When Cu2Au3Sn [C2/m] is calculated with PBEsol, the electronic DOS in a window of about ±0.4 eV centered on the Fermi energy is 0.317 states/eV per atom, the highest Gamma-point phonon wavenumber of the calculated cell is 166.8 cm^-1 and the mixing enthalpy with respect to C2/m Cu<sub>5</sub>Sn and C2/m Au<sub>5</sub>Sn is -11.56 meV per atom.